First-principles data

formula  symmetry  system  method  remark  result
In2Ga2S5Se  C2  neutral S vacancy (site 1 of 3), 30-atom cell  HSE06 hybrid DFT  -  calculated largest energy gap near the Fermi level 1.308 eV; calculated occupied-unoccupied gap 1.308 eV
Ti3NbC2N2  R3m  Si_C defect (next to 6 Ti), 1 in every 8 substituted  GGA-PBEsol  -  energy of substitution 3.52 eV
Ba2AgZn4Ge3  P-4m2  V_Zn^0 defect (site 1 of 3), supercell of 40 atoms  rev-vdW-DF2  -  electronic density of states near the Fermi level (within about 0.4 eV) 0.383 states/eV per atom
BaSr3N2FBr  P2/m  -  WC  doubtful: it includes the strain energy of another functional's geometry  ΔHf -1.87 eV/atom